Computed values

With HSE06, we obtain for Fe(Ni) in 2H-NiBaO₃ [P6₃/mmc] (1-in-6 replacement) a calculated gap between filled and empty levels of 2.434 eV, a net spin moment of the cell of 2 μB and a largest spin moment on one atom of 1.946 μB.
With HISS, we obtain for bismuth replacing sulfur (site 2 of 3) in monoclinic SnGeS$_3$ [P2$_1$/c] (substituted fraction x = 1/24) a calculated gap between filled and empty levels of 1.171 eV, a net spin moment of the cell of 1 μB and a largest spin moment on one atom of 0.242 μB.